First-principles data

PBEsol predicts that Sc₄CuRu₃ (Im-3m, cubic) has a polycrystalline longitudinal sound velocity of 5.596 km s⁻¹, a transverse acoustic velocity vT in polycrystalline form of 2.896 km s⁻¹ and a Debye temperature ΘD from the average sound velocity of 382.9 K.
HSE06 predicts that Sr₄MnCuO₆ (C2/m, monoclinic) has a polycrystalline longitudinal sound velocity of 5.433 km s⁻¹, a transverse acoustic velocity vT in polycrystalline form of 3.033 km s⁻¹ and a Debye temperature ΘD from the average sound velocity of 407.3 K.
PBEsol gives LiAg₂NbSeS₃ (Cm, monoclinic) a polycrystalline longitudinal sound velocity of 2.989 km s⁻¹, a transverse acoustic velocity vT in polycrystalline form of 1.643 km s⁻¹ and a Debye temperature ΘD from the average sound velocity of 182.4 K.
PBEsol gives Cr₂GaC (C2/m, monoclinic) (remark: doubtful: it relaxed to a cell whose proportions differ from the given one's by over 8%) a polycrystalline longitudinal sound velocity of 6.389 km s⁻¹, a transverse acoustic velocity vT in polycrystalline form of 3.282 km s⁻¹ and a Debye temperature ΘD from the average sound velocity of 492.7 K.
PBEsol gives ReFePt (P3m1, trigonal) (remark: not the ground state) a polycrystalline longitudinal sound velocity of 4.906 km s⁻¹, a transverse acoustic velocity vT in polycrystalline form of 2.779 km s⁻¹ and a Debye temperature ΘD from the average sound velocity of 386.7 K.
PBEsol predicts that Zn₂Cd₃In₂S₈ (F222, orthorhombic) has a polycrystalline longitudinal sound velocity of 4.143 km s⁻¹, a transverse acoustic velocity vT in polycrystalline form of 2.124 km s⁻¹ and a Debye temperature ΘD from the average sound velocity of 247.6 K.
PET-OMAD-S (machine-learned potential) gives Au₇Zn (Fm-3m, cubic) a polycrystalline longitudinal sound velocity of 3.200 km s⁻¹, a transverse acoustic velocity vT in polycrystalline form of 1.073 km s⁻¹ and a Debye temperature ΘD from the average sound velocity of 142.4 K.
PET-OMat-S (machine-learned potential) predicts that NaBaBi (F-43m, cubic) has a polycrystalline longitudinal sound velocity of 2.547 km s⁻¹, a transverse acoustic velocity vT in polycrystalline form of 1.300 km s⁻¹ and a Debye temperature ΘD from the average sound velocity of 122.7 K.
PET-OMat-S (machine-learned potential) predicts that NbRhCo₄ (F-43m, cubic) has a polycrystalline longitudinal sound velocity of 5.681 km s⁻¹, a transverse acoustic velocity vT in polycrystalline form of 2.978 km s⁻¹ and a Debye temperature ΘD from the average sound velocity of 428.1 K.
PET-OMAD-S (machine-learned potential) predicts that Ba₂ZrNbO₆ (Fm-3m, cubic) has a polycrystalline longitudinal sound velocity of 6.637 km s⁻¹, a transverse acoustic velocity vT in polycrystalline form of 3.734 km s⁻¹ and a Debye temperature ΘD from the average sound velocity of 512.0 K.
PBEsol predicts that CsRbMg₃SiAs₄ (P2, monoclinic) has a polycrystalline longitudinal sound velocity of 3.531 km s⁻¹, a transverse acoustic velocity vT in polycrystalline form of 2.104 km s⁻¹ and a Debye temperature ΘD from the average sound velocity of 231.0 K.
EAM (force field) gives MoCo2 (Fd-3m) a polycrystalline longitudinal sound velocity of 5.451 km s⁻¹, a transverse acoustic velocity vT in polycrystalline form of 2.779 km s⁻¹ and a Debye temperature ΘD from the average sound velocity of 393.9 K.
PET-MAD-S 1.6+D3(BJ) (machine-learned potential) predicts that BaSrGe (F-43m, cubic) has a polycrystalline longitudinal sound velocity of 3.414 km s⁻¹, a transverse acoustic velocity vT in polycrystalline form of 1.902 km s⁻¹ and a Debye temperature ΘD from the average sound velocity of 185.7 K.
PBEsol predicts that Ti₂VMo₉ (Immm, orthorhombic) has a polycrystalline longitudinal sound velocity of 6.269 km s⁻¹, a transverse acoustic velocity vT in polycrystalline form of 3.113 km s⁻¹ and a Debye temperature ΘD from the average sound velocity of 421.4 K.
PBEsol gives TaNb₃Pt₄ (Fmm2, orthorhombic) a polycrystalline longitudinal sound velocity of 5.086 km s⁻¹, a transverse acoustic velocity vT in polycrystalline form of 2.728 km s⁻¹ and a Debye temperature ΘD from the average sound velocity of 360.6 K.
PBEsol predicts that Y₇ScO₄ (C2, monoclinic) has a polycrystalline longitudinal sound velocity of 5.574 km s⁻¹, a transverse acoustic velocity vT in polycrystalline form of 3.198 km s⁻¹ and a Debye temperature ΘD from the average sound velocity of 397.1 K.